[PBEsol] Pt3Ag in R-3m, rhombohedral, (11-20)-oriented surface, 4.1 Å film: density of states within about 0.2 eV of the Fermi energy = 1.796 states/eV per atom